Simulation summary

Formula & System & Functional & Remark & Result \\
\hline
Mg and Zr co-doped wurtzite GaN (12.5% and 12.5% of cation sites, respectively) & stress-free, one quasi-random Ga36Mg6Zr6N48 cell, lowest unconstrained path found for polarization reversal in 48 formula units & r2SCAN+rVV10 & not checked against measurements & switching barrier 87.7 meV per formula unit \\
Pca2₁ Hf$_{0.5}$Zr$_{0.5}$O$_2$ with 6.25% V on cation sites and 3.12% N on anion sites & stress-free, one quasi-random Hf15Zr15V2O62N2 cell, uniform polarization reversal through the tetragonal structure & GGA-PBEsol & not checked against measurements & switching barrier 58.2 meV per formula unit; energy of the reversed state relative to the start, with the dopants left in place 9.2 meV per formula unit; spontaneous polarization (half the charge switched along c) 50.4 μC/cm² \\
ZrO$_2$ in the polar orthorhombic Pca2_1 phase & (111) film at -2% biaxial strain, lowest unconstrained path found for polarization reversal in 32 formula units & r2SCAN meta-GGA & not checked against measurements & switching barrier 25.2 meV per formula unit \\
Pca2₁ HfO$_2$ with 12.5% Ta on cation sites and 6.25% N on anion sites & stress-free, one quasi-random Hf28Ta4O60N4 cell, lowest unconstrained path found for polarization reversal in 32 formula units & HSE06 on r2SCAN+rVV10 geometries & not checked against measurements & switching barrier 69.2 meV per formula unit \\
wurtzite ZnO with 33.3% Be on the cation sublattice & stress-free, one quasi-random Zn32Be16O48 cell, uniform polarization reversal through the layered hexagonal structure & r2SCAN+rVV10 & not checked against measurements & switching barrier 208.6 meV per formula unit; energy of the reversed state relative to the start, with the dopants left in place -0.3 meV per formula unit; spontaneous polarization (half the charge switched along c) 95.7 μC/cm² \\
ZnO (wurtzite), Mg content 25% of all cation sites, Mg in alternate (0001) layers only & stress-free, Zn36Mg12O48 cell, uniform polarization reversal through the layered hexagonal structure & GGA-PBEsol & not checked against measurements & switching barrier 74.2 meV per formula unit; energy of the reversed state relative to the start, with the dopants left in place 0.1 meV per formula unit \\
polar orthorhombic (Pca21) Hf0.5Zr0.5O2 with Mg on 3.12% of the cation sites and compensating vacancies on 1.56% of the O sites & (111) film at 0% biaxial strain, one quasi-random Zr16Hf15MgO63 cell, uniform polarization reversal with oxygen crossing the cation planes, through Pbcm & HSE06 on r2SCAN+rVV10 geometries & not checked against measurements & switching barrier 172.2 meV per formula unit \\
polar orthorhombic (Pca21) Hf0.5Zr0.5O2 with Ti on 6.25% of the cation sites & (001) film at -3% biaxial strain, one quasi-random Hf15Zr15Ti2O64 cell, uniform polarization reversal through the tetragonal structure & GGA-PBEsol & not checked against measurements & switching barrier 68.7 meV per formula unit; energy of the reversed state relative to the start, with the dopants left in place 2.5 meV per formula unit; spontaneous polarization (half the charge switched along c) 65.4 μC/cm² \\
Pca2₁ ZrO$_2$ with 3.12% Co on cation sites, compensated by vacancies on 1.56% of O sites & stress-free, one quasi-random Zr31CoO63 cell, uniform polarization reversal through the tetragonal structure & DFT-LDA & not checked against measurements & switching barrier 27.1 meV per formula unit; energy of the reversed state relative to the start, with the dopants left in place 8.2 meV per formula unit; spontaneous polarization (half the charge switched along c) 51.8 μC/cm² \\
Pca2₁ HfO$_2$ with 3.12% Cd on cation sites, compensated by vacancies on 1.56% of O sites & stress-free, one quasi-random Hf31CdO63 cell, lowest unconstrained path found for polarization reversal in 32 formula units & GGA-PBEsol & not checked against measurements & switching barrier 53.4 meV per formula unit \\
Y–Ti co-doped polar o-phase Hf$_{0.5}$Zr$_{0.5}$O$_2$ (Pca2_1) with Y on 6.25% and Ti on 3.12% of cation sites, compensated by vacancies on 1.56% of O sites & stress-free, one quasi-random Zr15Hf14Y2TiO63 cell, lowest unconstrained path found for polarization reversal in 32 formula units & DFT-LDA & not checked against measurements & switching barrier 20.9 meV per formula unit \\
Pca2₁ Hf$_{0.5}$Zr$_{0.5}$O$_2$ with 6.25% Ga on cation sites, compensated by vacancies on 1.56% of O sites & stress-free, one quasi-random Hf15Zr15Ga2O63 cell, uniform polarization reversal with oxygen crossing the cation planes, through Pbcm & HSE06 on r2SCAN+rVV10 geometries & not checked against measurements & switching barrier 170.1 meV per formula unit \\
polar orthorhombic (Pca21) ZrO2 with Ti on 6.25% of the cation sites & (001) film at -1% biaxial strain, one quasi-random Zr30Ti2O64 cell, lowest unconstrained path found for polarization reversal in 32 formula units & r2SCAN meta-GGA & not checked against measurements; the path passes a structure below both polar states & switching barrier 32.2 meV per formula unit \\
polar orthorhombic (Pca21) ZrO2 with Bi on 12.5% of the cation sites and compensating vacancies on 3.12% of the O sites & stress-free, one quasi-random Zr28Bi4O62 cell, lowest unconstrained path found for polarization reversal in 32 formula units & HSE06 on r2SCAN+rVV10 geometries & not checked against measurements & switching barrier 77.0 meV per formula unit \\
Zn and V co-doped wurtzite AlN (33.3% and 16.7% of cation sites, respectively) & stress-free, one quasi-random Al24Zn16V8N48 cell, uniform polarization reversal through the layered hexagonal structure & GGA-PBEsol & not checked against measurements & switching barrier 151.6 meV per formula unit; energy of the reversed state relative to the start, with the dopants left in place 2.5 meV per formula unit; spontaneous polarization (half the charge switched along c) 133.1 μC/cm² \\
wurtzite Al$_{0.75}$Sc$_{0.25}$N with 8.33% La on the cation sublattice & (0001) film at -3% biaxial strain, one quasi-random Al32Sc12La4N48 cell, uniform polarization reversal through the layered hexagonal structure & r2SCAN meta-GGA & not checked against measurements & switching barrier 459.7 meV per formula unit; energy of the reversed state relative to the start, with the dopants left in place 17.7 meV per formula unit; spontaneous polarization (half the charge switched along c) 126.9 μC/cm² \\
Ga/Ta co-substituted Pca2₁ ZrO$_2$ (Ga on 3.12% of cation sites, Ta on 3.12% of cation sites) & stress-free, one quasi-random Zr30GaTaO64 cell, uniform polarization reversal through the tetragonal structure & GGA-PBEsol & not checked against measurements & switching barrier 30.2 meV per formula unit; energy of the reversed state relative to the start, with the dopants left in place 0.3 meV per formula unit; spontaneous polarization (half the charge switched along c) 52.1 μC/cm² \\
vacancy-compensated Y-doped Pca2₁ HfO$_2$ (Y on 6.25% of cation sites, vacancies on 1.56% of O sites) with the dopants filling adjacent cation planes normal to b in turn & stress-free, Hf30Y2O63 cell, uniform polarization reversal through the tetragonal structure & DFT-LDA & not checked against measurements & switching barrier 55.2 meV per formula unit; energy of the reversed state relative to the start, with the dopants left in place 6.7 meV per formula unit \\
Pca2₁ HfO$_2$ with 3.12% Ba on cation sites, compensated by vacancies on 1.56% of O sites & (001) film at +3% biaxial strain, one quasi-random Hf31BaO63 cell, uniform polarization reversal with oxygen crossing the cation planes, through Pbcm & DFT-LDA & not checked against measurements & switching barrier 152.6 meV per formula unit; energy of the reversed state relative to the start, with the dopants left in place -0.1 meV per formula unit; spontaneous polarization (half the charge switched along c) 68.6 μC/cm² \\
Hf/C co-substituted wurtzite AlN (4.17% of cation sites Hf, 4.17% of anion sites C) & stress-free, one quasi-random Al46Hf2C2N46 cell, lowest unconstrained path found for polarization reversal in 48 formula units & r2SCAN+rVV10 & not checked against measurements & switching barrier 82.5 meV per formula unit \\
polar orthorhombic (Pca21) ZrO2 with Y on 6.25% of the cation sites and Ta on 6.25% of the cation sites & (001) film at -2% biaxial strain, one quasi-random Zr28Y2Ta2O64 cell, uniform polarization reversal through the tetragonal structure & r2SCAN+rVV10 & not checked against measurements & switching barrier 41.8 meV per formula unit; energy of the reversed state relative to the start, with the dopants left in place -3.7 meV per formula unit; spontaneous polarization (half the charge switched along c) 59.6 μC/cm² \\
Ca and Ge co-doped wurtzite GaN (8.33% and 8.33% of cation sites, respectively) & stress-free, one quasi-random Ga40Ca4Ge4N48 cell, lowest unconstrained path found for polarization reversal in 48 formula units & DFT-LDA & not checked against measurements & switching barrier 94.4 meV per formula unit \\
wurtzite AlN with 16.7% Lu on the cation sublattice & (0001) film at +1% biaxial strain, one quasi-random Al40Lu8N48 cell, lowest unconstrained path found for polarization reversal in 48 formula units & DFT-LDA & not checked against measurements & switching barrier 72.6 meV per formula unit \\
wurtzite AlN with Mg on 4.17% of the cation sites and V on 2.08% of the cation sites & stress-free, one quasi-random Al45Mg2VN48 cell, lowest unconstrained path found for polarization reversal in 48 formula units & GGA-PBEsol & not checked against measurements & switching barrier 85.6 meV per formula unit \\
polar orthorhombic (Pca21) ZrO$_2$ with Ge on 6.25% of the cation sites & (001) film at 0% biaxial strain, one quasi-random Zr30Ge2O64 cell, uniform polarization reversal with the polar and spacer layers swapping roles & HSE06 on r2SCAN+rVV10 geometries & not checked against measurements & switching barrier 14.9 meV per formula unit \\
Pca2₁ ZrO$_2$ with 6.25% Sc on cation sites, compensated by vacancies on 1.56% of O sites & (111) film at +1% biaxial strain, one quasi-random Zr30Sc2O63 cell, uniform polarization reversal with the polar and spacer layers swapping roles & r2SCAN+rVV10 & not checked against measurements & switching barrier 28.9 meV per formula unit; energy of the reversed state relative to the start, with the dopants left in place 9.3 meV per formula unit; spontaneous polarization (half the charge switched along c) 46.6 μC/cm²; spontaneous polarization (normal to the film) 26.8 μC/cm² \\
wurtzite-phase AlN & (0001) film at +3% biaxial strain, uniform polarization reversal through the layered hexagonal structure & GGA-PBEsol & not checked against measurements & switching barrier 183.5 meV per formula unit \\
Pca2₁ Hf$_{0.5}$Zr$_{0.5}$O$_2$ with 6.25% Sc on cation sites, compensated by vacancies on 1.56% of O sites & (111) film at +1% biaxial strain, one quasi-random Hf15Zr15Sc2O63 cell, uniform polarization reversal with the polar and spacer layers swapping roles & HSE06 on r2SCAN+rVV10 geometries & not checked against measurements & switching barrier 44.5 meV per formula unit \\
wurtzite GaN with 41.7% Sc on the cation sublattice & (0001) film at -3% biaxial strain, one quasi-random Ga28Sc20N48 cell, lowest unconstrained path found for polarization reversal in 48 formula units & HSE06 on r2SCAN+rVV10 geometries & not checked against measurements & switching barrier 73.2 meV per formula unit \\
polar orthorhombic (Pca21) ZrO2 with Gd on 6.25% of the cation sites and compensating vacancies on 1.56% of the O sites & (111) film at +1% biaxial strain, one quasi-random Zr30Gd2O63 cell, uniform polarization reversal with the polar and spacer layers swapping roles & r2SCAN+rVV10 & not checked against measurements & switching barrier 15.6 meV per formula unit; energy of the reversed state relative to the start, with the dopants left in place 1.1 meV per formula unit; spontaneous polarization (half the charge switched along c) 44.9 μC/cm²; spontaneous polarization (normal to the film) 25.8 μC/cm² \\
polar o-phase ZrO$_2$ (Pca2_1) doped with Al on 6.25% of cation sites, with 1.56% of the O sites vacant for charge compensation and a further 1.56% vacant uncompensated & stress-free, one quasi-random Zr30Al2O62 cell, uniform polarization reversal with the polar and spacer layers swapping roles & DFT-LDA & not checked against measurements & switching barrier 50.7 meV per formula unit; energy of the reversed state relative to the start, with the dopants left in place 46.8 meV per formula unit; spontaneous polarization (half the charge switched along c) 47.2 μC/cm² \\
Zr-doped Pca21 HfO$_2$, 50% of cation sites, with (100)-layered dopants occupying adjacent cation planes in sequence & stress-free, Hf16Zr16O64 cell, uniform polarization reversal with oxygen crossing the cation planes, through Pbcm & HSE06 on r2SCAN+rVV10 geometries & not checked against measurements & switching barrier 181.8 meV per formula unit \\